Calculated properties

[r2SCAN] cubic TiNbMnFe intermetallic (#216): free-carrier plasma frequency = 3.68 eV, RMS Fermi velocity = 4.93 ×10⁵ m/s, ρ_0λ product = 19.3 ×10⁻¹⁶ Ω m²
[r2SCAN] hexagonal lanthanum iron indium germanide (La3FeIn3Ge2) (#189): free-carrier plasma frequency = 1.63 eV, RMS Fermi velocity = 2.54 ×10⁵ m/s, ρ_0λ product = 48.7 ×10⁻¹⁶ Ω m², smallest principal plasma frequency = 1.49 eV, maximum Drude plasma frequency = 1.87 eV, electrical resistivity times electron mean free path (ρ·λ) for transport along the best axis = 37.0 ×10⁻¹⁶ Ω m²
[r2SCAN] tetragonal V4Pd5 intermetallic (#139): free-carrier plasma frequency = 2.00 eV, RMS Fermi velocity = 1.86 ×10⁵ m/s, ρ_0λ product = 24.9 ×10⁻¹⁶ Ω m², smallest principal plasma frequency = 1.73 eV, maximum Drude plasma frequency = 2.12 eV, electrical resistivity times electron mean free path (ρ·λ) for transport along the best axis = 22.3 ×10⁻¹⁶ Ω m²
[r2SCAN] monoclinic calcium lanthanum iridium germanide (CaLaIrGe2) (#12): free-carrier plasma frequency = 2.50 eV, RMS Fermi velocity = 3.34 ×10⁵ m/s, ρ_0λ product = 28.8 ×10⁻¹⁶ Ω m², smallest principal plasma frequency = 1.31 eV, maximum Drude plasma frequency = 3.51 eV, electrical resistivity times electron mean free path (ρ·λ) for transport along the best axis = 16.1 ×10⁻¹⁶ Ω m²
[r2SCAN] orthorhombic YPbSn intermetallic (#63): free-carrier plasma frequency = 5.39 eV, RMS Fermi velocity = 8.46 ×10⁵ m/s, ρ_0λ product = 15.2 ×10⁻¹⁶ Ω m², smallest principal plasma frequency = 4.64 eV, maximum Drude plasma frequency = 6.19 eV, electrical resistivity times electron mean free path (ρ·λ) for transport along the best axis = 12.1 ×10⁻¹⁶ Ω m²
[r2SCAN] tetragonal TaPd9In2 intermetallic (#123): free-carrier plasma frequency = 3.16 eV, RMS Fermi velocity = 5.00 ×10⁵ m/s, ρ_0λ product = 27.1 ×10⁻¹⁶ Ω m², smallest principal plasma frequency = 2.32 eV, maximum Drude plasma frequency = 3.50 eV, electrical resistivity times electron mean free path (ρ·λ) for transport along the best axis = 22.6 ×10⁻¹⁶ Ω m²
[r2SCAN] monoclinic SrCa4Ga2 intermetallic (#11): free-carrier plasma frequency = 1.36 eV, RMS Fermi velocity = 2.27 ×10⁵ m/s, ρ_0λ product = 65.9 ×10⁻¹⁶ Ω m², smallest principal plasma frequency = 0.99 eV, maximum Drude plasma frequency = 1.62 eV, electrical resistivity times electron mean free path (ρ·λ) for transport along the best axis = 48.6 ×10⁻¹⁶ Ω m²
[r2SCAN] rhombohedral magnesium copper silicide (MgCu4Si2) (#166): free-carrier plasma frequency = 6.93 eV, RMS Fermi velocity = 9.07 ×10⁵ m/s, ρ_0λ product = 9.69 ×10⁻¹⁶ Ω m², smallest principal plasma frequency = 6.39 eV, maximum Drude plasma frequency = 7.18 eV, electrical resistivity times electron mean free path (ρ·λ) for transport along the best axis = 9.28 ×10⁻¹⁶ Ω m²